Calculated properties

Within PBEsol, GaZn2NO2(100) (Cmc2_1) (film thickness 9.6 Å) is found to have a theoretical smallest valence-to-conduction band gap at the same k-point of 1.474 eV.
The point defect O_N (site 5 of 7) in Ga6In2N7Sb (Pm) (1 in every 14 substituted) was studied in r2SCAN, where its near-Fermi-level density of states (DOS, window half-width ≈ 0.4 eV) equals 0.089 states/eV per atom.
Within LDA, the point defect Pd_Cd in chalcopyrite CdSiAs2 (1 in every 10 substituted) (remark: doubtful: it includes the strain energy of another functional's geometry) is found to have a substitutional energy of 0.57 eV.
Within LDA, the neutral point defect Ag_i in AlZn2Ag4 (Cmmm) (28-atom host supercell) (remark: doubtful: the cells may differ in a second way, such as a distortion that only some of them made, so their differences needn't come from the stated change) is found to have a near-Fermi-level density of states (DOS, window half-width ≈ 0.4 eV) of 0.256 states/eV per atom.
Within LDA, a sheet of SnGeTe2 (R3m) (1 layer) is found to have a cleavage energy Ecl of 0.54 J m⁻².
Mn4BeSn7 (Cm) (close pair) was studied in r2SCAN, where its near-Fermi-level density of states (DOS, window half-width ≈ 0.4 eV) equals 0.565 states/eV per atom, its spin polarization near the Fermi level equals -28.26 %, its net μ_spin per cell equals 26.45 Bohr magnetons and its largest on-site spin moment equals 3.635 Bohr magnetons.
In the lab, bulk AlN (adamantine, P63mc) shows a band gap of 6.2 eV (300 K). AlN(110) (P4_2/mnm) (film thickness 9.4 Å) was studied in r2SCAN, where its theoretical band gap equals 2.62 eV.
SnAgBaNaSe4(100) (I-4) (film thickness 11.1 Å) was studied in r2SCAN+SOC, where its theoretical band gap equals 1.77 eV.
Within HSE06, Sn2GaZr5 (I4/mcm) is found to have a near-Fermi-level density of states (DOS, window half-width ≈ 0.4 eV) of 0.717 states/eV per atom.
Within PET-OMAD-S (machine-learned potential), Cu4PdPt4 (I4/mmm) is found to have a volume per atom of 13.5 Å³/atom.
The neutral point defect V_Cu (site 1 of 2) in Cu3Pd2 (C2/m) (Cu-rich case, periodic cell with 30 atoms) was studied in PBEsol, where its formation enthalpy equals 1.37 eV.
In3Mg8(100) (C2/m) (film thickness 9.6 Å) was studied in PBEsol, where its work function equals 3.71 eV.
Within HSE06, the point defect Mo_Zn in Ta2ZnO6 (P4_2/mnm) (1 in every 4 substituted) is found to have a cell length a of 4.794 Å, a lattice constant c of 9.089 Å, an avg. dopant–NN distance (6 neighbors) of 2.135 Å and a volumetric strain based on volume per atom of 0.960 %.
Within r2SCAN+D3(BJ), ordered In0.4Al0.6N (C2) is found to have a theoretical band gap of 2.29 eV.
CoMnVSi(110) (F-43m) (film thickness 7.9 Å) was studied in PBEsol+DMFT, where its largest long-lived d-shell local moment in the paramagnetic state equals 0.642 Bohr magnetons, its largest instantaneous d-shell magnetic moment equals 2.061 Bohr magnetons and its mass enhancement m*/m equals 1.504.
Within r2SCAN, AuCsC2(110) (P4/mmm) (film thickness 13.4 Å) is found to have an ionization potential (IP) of 4.53 eV.
SnPb2Mg2S5(11-20) (R3m) (film thickness 3.9 Å) was studied in r2SCAN+rVV10+SOC (remark: doubtful: it includes the strain energy of another functional's geometry), where its specific surface energy equals 0.30 J m⁻².
Fe substituting for Au in AuAl (Pnma) (12.5% Fe) was studied in PBEsol, where its near-Fermi-level density of states (DOS, window half-width ≈ 0.4 eV) equals 0.312 states/eV per atom, its spin polarization near the Fermi level equals -14.41 % and its largest on-site spin moment equals 1.330 Bohr magnetons.
Within r2SCAN+rVV10, Ni substituting for Pt in Sr2PtPd3 (R-3m) (1 in 4) is found to have a substitutional energy of 1.55 eV.
Nb2ZrCN2(10-10) (P-3m1) (film thickness 8.2 Å) was studied in r2SCAN, where its specific surface energy equals 2.37 J m⁻².
Within HSE06, the point defect In_Mo (site 2 of 2) in Mo2WZrS8 (P3m1) (1 in every 8 substituted) (remark: doubtful: it includes the strain energy of another functional's geometry) is found to have a substitutional energy of 5.31 eV.
The point defect Co_Nb in Nb3S4 (P6_3/m) (1 in every 12 substituted) was studied in PBEsol, where its near-Fermi-level density of states (DOS, window half-width ≈ 0.4 eV) equals 0.435 states/eV per atom, its spin polarization near the Fermi level equals -8.85 %, its net μ_spin per cell equals 1.45 Bohr magnetons and its largest on-site spin moment equals 1.302 Bohr magnetons.
Within HSE06, PtSbAs (P213) is found to have a strong-absorption onset (α = 10 μm⁻¹) of 1.100 eV, an optical reflectance for 589 nm light of 52.98 %, a real refractive index (589 nm) of 5.268, a k at 589 nm of 2.351, a real refractive index (193 nm) of 1.537 and a k at 193 nm of 2.364.
Within PET-OMat-S+D3(BJ) (machine-learned potential), a sheet of BiRhBr6 (C2) (1 layer) is found to have a cleavage energy Ecl of 0.20 J m⁻².